DFT results

We ran DFT-PBE on In$_{4}$GaAlAs$_{5}$P (No. 8) and found that its heat of formation is -0.28 eV per atom. When a sheet of W2MoS3Se3 (+3.6% uniaxial strain in its plane, at right angles to a shortest lattice vector) is calculated with DFT-PBEsol, the strain energy is 14.04 meV per atom and the uniaxial stress (tension positive) is 4.200 N/m.